Computed values

| compound | space group | system | theory | remark | result |
|---|---|---|---|---|---|
| indium phosphide | - | tantalum at the indium position (TaIn), charge state +2, free-carrier scattering neglected, defect concentration 1 × 10²⁰ cm⁻³ | r²SCAN + T-matrix and Boltzmann transport | this method missed its lab check on dopants that give free carriers | lattice thermal conductivity κ_L at room temperature in the mass-only approximation for defect scattering 34.4 W m⁻¹ K⁻¹ |
| gallium arsenide | - | lead at the gallium position (PbGa), charge state +1, free-carrier scattering neglected, defect concentration 1 × 10²⁰ cm⁻³ | PBEsol (partly with r²SCAN force constants) + T-matrix and Boltzmann transport | the same calculation in r2SCAN missed its lab check on dopants that give free carriers; from a small supercell, whose images affect the defect strongly | lattice thermal conductivity κ_L at room temperature in the mass-only approximation for defect scattering 21.5 W m⁻¹ K⁻¹ |
| bixbyite In2O3 | Ia-3 | Sc on In's site, C2-symmetric In site, neutral, 1e20 defects/cm³ | PBEsol (partly with r²SCAN force constants) + T-matrix and Boltzmann transport | the same calculation in r2SCAN missed its lab check | lattice thermal conductivity at room temperature with a boundary scattering length of 20 nm 3.51 W m⁻¹ K⁻¹; lattice thermal conductivity at room temperature with a boundary scattering length of 100 nm 5.89 W m⁻¹ K⁻¹; lattice thermal conductivity at room temperature with a boundary scattering length of 1000 nm 9.92 W m⁻¹ K⁻¹ |
| zinc-blende silicon carbide | - | molybdenum at the carbon position (MoC), off-centre Mo configuration, q = +2, n_def = 1 × 10^20 cm^-3, phonon–electron scattering omitted | PBEsol (partly with r²SCAN force constants) + T-matrix and Boltzmann transport | the same calculation in r2SCAN missed its lab check on dopants that give free carriers; may not be converged in the phonon mesh; from a small supercell, whose images affect the defect strongly | lattice thermal conductivity κ_L at room temperature in the mass-only approximation for defect scattering 195 W m⁻¹ K⁻¹ |
| zinc oxide | - | erbium at the zinc position (ErZn), defect charge +1, conc. 1E20 cm-3, w/o free-carrier scattering, directional avg. | PBEsol (partly with r²SCAN force constants) + T-matrix and Boltzmann transport | the same calculation in r2SCAN missed its lab check on dopants that give free carriers | lattice thermal conductivity κ_L at room temperature in the mass-only approximation for defect scattering 32.0 W m⁻¹ K⁻¹ |
| ZnInGaO4 | R3m | Ge on Zn's site, ordered model, charge +2, no free-carrier scattering, 1e20 defects/cm³, averaged over directions | PBEsol (partly with r²SCAN force constants) + T-matrix and Boltzmann transport | the same calculation in r2SCAN missed its lab check on dopants that give free carriers; the real, disordered material conducts heat much less well | lattice thermal conductivity κ_L at room temperature in the mass-only approximation for defect scattering 23.2 W m⁻¹ K⁻¹ |
| zinc-blende AlAs | F-43m | interstitial H, charge -1, no free-carrier scattering | HSE06 (partly with r²SCAN force constants) + T-matrix and Boltzmann transport | the same calculation in r2SCAN missed its lab check on dopants that give free carriers; the defect's scattering is probably a little low | κ_ph (T = 300 K, n_def = 1 × 10¹⁷ cm⁻³) 99.8 W m⁻¹ K⁻¹; κ_lat(300 K) at a defect concentration of 1×10¹⁸ cm⁻³ 97.2 W m⁻¹ K⁻¹; lattice thermal conductivity at room temperature for a defect concentration of 1 × 10¹⁹ cm⁻³ 80.0 W m⁻¹ K⁻¹; κ_L at room temperature with 1 × 10²⁰ defects/cm³ 41.0 W m⁻¹ K⁻¹; 300 K lattice thermal conductivity at a defect density of 1E21 cm-3 16.1 W m⁻¹ K⁻¹ |
| α-alumina | - | nitrogen at the oxygen position (NO), q = +5, N relaxed into a vacancy–N_i-like complex, phonon–electron scattering omitted, n_def = 1 × 10^20 cm^-3, directional avg. | HSE06 (partly with r²SCAN force constants) + T-matrix and Boltzmann transport | the same calculation in r2SCAN missed its lab check on dopants that give free carriers; the defect's scattering is probably a little low | lattice thermal conductivity at room temperature with a boundary scattering length of 20 nm 8.87 W m⁻¹ K⁻¹; lattice thermal conductivity at room temperature with a boundary scattering length of 100 nm 13.3 W m⁻¹ K⁻¹; lattice thermal conductivity at room temperature with a boundary scattering length of 1000 nm 19.6 W m⁻¹ K⁻¹ |
| zinc-blende GeSi | - | ruthenium at the silicon position (RuSi), ordered structure, neutral charge state, defect concentration 1×10²⁰ cm⁻³ | r²SCAN + T-matrix and Boltzmann transport | this method missed its lab check; the real, disordered material conducts heat much less well | lattice thermal conductivity κ_L at room temperature in the mass-only approximation for defect scattering 66.8 W m⁻¹ K⁻¹; lattice thermal conductivity at room temperature with defect scattering from force-constant changes only 92.9 W m⁻¹ K⁻¹ |
| aluminum nitride | - | boron at an interstitial site (B_i), q = +1, w/o free-carrier scattering, directional avg. | HSE06 (partly with r²SCAN force constants) + T-matrix and Boltzmann transport | the same calculation in r2SCAN missed its lab check on dopants that give free carriers; the defect's scattering is probably a little low | κ_ph (T = 300 K, n_def = 1 × 10¹⁷ cm⁻³) 339 W m⁻¹ K⁻¹; κ_lat(300 K) at a defect concentration of 1×10¹⁸ cm⁻³ 332 W m⁻¹ K⁻¹; lattice thermal conductivity at room temperature for a defect concentration of 1 × 10¹⁹ cm⁻³ 284 W m⁻¹ K⁻¹; κ_L at room temperature with 1 × 10²⁰ defects/cm³ 160 W m⁻¹ K⁻¹; 300 K lattice thermal conductivity at a defect density of 1E21 cm-3 60.7 W m⁻¹ K⁻¹ |
| gallium nitride | - | gadolinium at the gallium position (GdGa), neutral defect, directionally averaged | PBEsol (partly with r²SCAN force constants) + T-matrix and Boltzmann transport | the same calculation in r2SCAN missed its lab check; from a small supercell, whose images affect the defect strongly | κ_ph (T = 300 K, n_def = 1 × 10¹⁷ cm⁻³) 223 W m⁻¹ K⁻¹; κ_lat(300 K) at a defect concentration of 1×10¹⁸ cm⁻³ 215 W m⁻¹ K⁻¹; lattice thermal conductivity at room temperature for a defect concentration of 1 × 10¹⁹ cm⁻³ 176 W m⁻¹ K⁻¹; κ_L at room temperature with 1 × 10²⁰ defects/cm³ 92.9 W m⁻¹ K⁻¹; 300 K lattice thermal conductivity at a defect density of 1E21 cm-3 29.7 W m⁻¹ K⁻¹ |
| silicon | - | substitutional gold impurity (AuSi), charge state +1, free-carrier scattering neglected, defect concentration 1 × 10²⁰ cm⁻³ | r²SCAN + T-matrix and Boltzmann transport | this method missed its lab check on dopants that give free carriers; rough, as its electronic state depends on the k-points; rough, as an atom is too loosely held to be harmonic; sensitive to a small gap between the defect's levels | lattice thermal conductivity κ_L at room temperature in the mass-only approximation for defect scattering 58.8 W m⁻¹ K⁻¹; lattice thermal conductivity at room temperature with defect scattering from force-constant changes only 38.3 W m⁻¹ K⁻¹ |
| α-gallium oxide | - | zinc at the gallium position (ZnGa), defect charge -1, conc. 1E20 cm-3, w/o free-carrier scattering, directional avg. | PBEsol (partly with r²SCAN force constants) + T-matrix and Boltzmann transport | the same calculation in r2SCAN missed its lab check on dopants that give free carriers; the defect's scattering is probably a little low | lattice thermal conductivity at room temperature with defect scattering from force-constant changes only 14.8 W m⁻¹ K⁻¹ |
| monoclinic HfO2 | P21/c | vacancy on O's site, threefold O site, neutral, averaged over directions | HSE06 (partly with r²SCAN force constants) + T-matrix and Boltzmann transport | the same calculation in r2SCAN missed its lab check; the host's anharmonic force constants fit less well than usual; a lower structure may have been missed; this charge state may not be the stable one | κ_ph (T = 300 K, n_def = 1 × 10¹⁷ cm⁻³) 13.1 W m⁻¹ K⁻¹; κ_lat(300 K) at a defect concentration of 1×10¹⁸ cm⁻³ 13.0 W m⁻¹ K⁻¹; lattice thermal conductivity at room temperature for a defect concentration of 1 × 10¹⁹ cm⁻³ 12.9 W m⁻¹ K⁻¹; κ_L at room temperature with 1 × 10²⁰ defects/cm³ 11.5 W m⁻¹ K⁻¹; 300 K lattice thermal conductivity at a defect density of 1E21 cm-3 7.42 W m⁻¹ K⁻¹ |
| zinc-blende aluminum phosphide | F-43m | hydrogen at an interstitial site (H_i), +1 charge state, excluding phonon scattering by free carriers | r²SCAN + T-matrix and Boltzmann transport | this method missed its lab check on dopants that give free carriers; the defect's scattering is probably a little low; rough, as an atom is too loosely held to be harmonic | κ_ph (T = 300 K, n_def = 1 × 10¹⁷ cm⁻³) 105 W m⁻¹ K⁻¹; κ_lat(300 K) at a defect concentration of 1×10¹⁸ cm⁻³ 98.6 W m⁻¹ K⁻¹; lattice thermal conductivity at room temperature for a defect concentration of 1 × 10¹⁹ cm⁻³ 79.0 W m⁻¹ K⁻¹; κ_L at room temperature with 1 × 10²⁰ defects/cm³ 39.4 W m⁻¹ K⁻¹; 300 K lattice thermal conductivity at a defect density of 1E21 cm-3 9.75 W m⁻¹ K⁻¹ |
| β-silicon nitride | - | phosphorus at the silicon position (PSi), defect charge -1, off-center P resembling an interstitial next to a vacancy, scattering by free carriers excluded, 1e20 defects per cm³ | HSE06 (partly with r²SCAN force constants) + T-matrix and Boltzmann transport | the same calculation in r2SCAN missed its lab check on dopants that give free carriers; the defect's scattering is probably a little low; this method makes the pure crystal's conductivity far too high | κ_lat perpendicular to c at room temperature 84.8 W m⁻¹ K⁻¹; lattice thermal conductivity along the c axis at room temperature 168 W m⁻¹ K⁻¹ |
| germanium | - | - | r²SCAN + Boltzmann transport (3- and 4-phonon and isotope scattering) | only informally compared with measurements | lattice thermal conductivity at room temperature with a boundary scattering length of 20 nm 8.62 W m⁻¹ K⁻¹; lattice thermal conductivity at room temperature with a boundary scattering length of 100 nm 19.9 W m⁻¹ K⁻¹; lattice thermal conductivity at room temperature with a boundary scattering length of 1000 nm 37.5 W m⁻¹ K⁻¹ |
| zinc-blende boron nitride | - | molybdenum at the boron position (MoB), defect density 1e20 cm-3, +1 charge state, 2 unpaired spins, electron-phonon scattering not included | PBEsol (partly with r²SCAN force constants) + T-matrix and Boltzmann transport | the same calculation in r2SCAN missed its lab check on dopants that give free carriers; the defect's scattering is probably a little low; leaves out scattering by the defect's spin or reorientation; from a small supercell, whose images affect the defect strongly | lattice thermal conductivity at room temperature with a boundary scattering length of 20 nm 57.8 W m⁻¹ K⁻¹; lattice thermal conductivity at room temperature with a boundary scattering length of 100 nm 142 W m⁻¹ K⁻¹; lattice thermal conductivity at room temperature with a boundary scattering length of 1000 nm 240 W m⁻¹ K⁻¹ |
| carbon | Fd-3m | substitutional yttrium impurity (YC), 1 × 10²⁰ cm⁻³ neutral defects, each with 1 unpaired spin | r²SCAN + T-matrix and Boltzmann transport | this method missed its lab check; leaves out scattering by the defect's spin or reorientation; rough, as a distortion around the defect is nearly unstable | lattice thermal conductivity at room temperature with a boundary scattering length of 20 nm 58.1 W m⁻¹ K⁻¹; lattice thermal conductivity at room temperature with a boundary scattering length of 100 nm 142 W m⁻¹ K⁻¹; lattice thermal conductivity at room temperature with a boundary scattering length of 1000 nm 237 W m⁻¹ K⁻¹ |
| rutile germanium dioxide | - | tin at the germanium position (SnGe), neutral defect, directionally averaged | r²SCAN + T-matrix and Boltzmann transport | this method missed its lab check | κ_ph (T = 300 K, n_def = 1 × 10¹⁷ cm⁻³) 53.5 W m⁻¹ K⁻¹; κ_lat(300 K) at a defect concentration of 1×10¹⁸ cm⁻³ 53.4 W m⁻¹ K⁻¹; lattice thermal conductivity at room temperature for a defect concentration of 1 × 10¹⁹ cm⁻³ 52.5 W m⁻¹ K⁻¹; κ_L at room temperature with 1 × 10²⁰ defects/cm³ 46.3 W m⁻¹ K⁻¹; 300 K lattice thermal conductivity at a defect density of 1E21 cm-3 28.8 W m⁻¹ K⁻¹ |
| wurtzite BeO | P63mc | C on Be's site, charge -4, C relaxed off the site, like an interstitial beside a vacancy, no free-carrier scattering, 1e20 defects/cm³ | PBEsol (partly with r²SCAN force constants) + T-matrix and Boltzmann transport | the same calculation in r2SCAN missed its lab check on dopants that give free carriers; the defect's scattering is probably a little low | κ_lat perpendicular to c at room temperature 93.9 W m⁻¹ K⁻¹; lattice thermal conductivity along the c axis at room temperature 99.4 W m⁻¹ K⁻¹ |
| indium arsenide | - | silicon at the indium position (SiIn), charge state +1, free-carrier scattering neglected, defect concentration 1 × 10²⁰ cm⁻³ | HSE06 (partly with r²SCAN force constants) + T-matrix and Boltzmann transport | the same calculation in r2SCAN missed its lab check on dopants that give free carriers; the defect's scattering is probably a little low | lattice thermal conductivity at room temperature with a boundary scattering length of 20 nm 2.92 W m⁻¹ K⁻¹; lattice thermal conductivity at room temperature with a boundary scattering length of 100 nm 6.14 W m⁻¹ K⁻¹; lattice thermal conductivity at room temperature with a boundary scattering length of 1000 nm 12.5 W m⁻¹ K⁻¹ |